First-principles data

compound, space group, theory, remark, ΔE_f [eV atom⁻¹]
Cu2ZnSiS3Te, P1, DFT-PBEsol, -, -0.44
HfZrTa6Ge4, Amm2, hybrid DFT (HSE06), doubtful: it includes the strain energy of another functional's geometry, -0.54